formula	space group	system	theory	result
InPS$_{4}$	No. 82	+3% [100] uniaxial strain	LDA	orientationally averaged effective hole mass (harmonic average) 0.960 m_0
Fe2PtNi	Pmmm	-0.8% biaxial strain in the (010) plane	WC	DOS within ~0.2 eV of E$_{F}$ 0.632 states/eV per atom; ⟨v$_{F}$⟩ 4.008 10⁵ m/s; spin polarization near the Fermi level -33.50 %; largest atomic spin magnetic moment 2.634 Bohr magnetons
NbMoPt$_{6}$	No. 187	+1% [0001] uniaxial strain	GGA-PBEsol	cell volume per atom 15.3 Å^3/atom
Zn2BiNbN4	Pm	-	PBE0@PBE	theoretical energy gap 2.26 eV